Calculated properties

[r²SCAN] CrMnNi4Sn2 (#166): calculated electronic band gap Eg with SOC included = 0.00 eV
[r²SCAN] HfZr2B6 (#191): ρ × λ (worst axis) = 23.9 ×10⁻¹⁶ Ω m²